r2SCAN+rVV10 run on Si36N22C28H54 model of a-SiCN:H at 39 at% H, reaction Si-CH3 + HF → Si-F + CH4 of one molecule with one Si-CH3 bond, product of attack on Si (linked to 2 N, 2 C) with C leaving (linked to 3 H, 1 Si, at 107°/111°/115° to the bond), for one representative linkage of 1.87 Å (remark: the glass is a bond-switching model) finished: QTAIM charge of the attacked Si center = 3.04 e, Bader charge of the molecule-derived F = -0.87 e